N vacancy in the near-interface region of a SiO2/Si3N4 heterostructure, interface 1, depth 0.7 Å into a-Si3N4, 3 silicon neighbors | HSE06 (remark: one site in one model; the defect moves or rebonds away from this site; this method missed its lab check) | trap energy E_T − E_V for the +1/-1 transition, with respect to the a-Si3N4 valence band: 3.11 eV | E_C − E_t (+1/-1, a-Si3N4): 1.33 eV | trap energy E_T − E_V for the +1/-1 transition, with respect to the a-SiO2 valence band: 5.53 eV | E_C − E_t (+1/-1, a-SiO2): 1.94 eV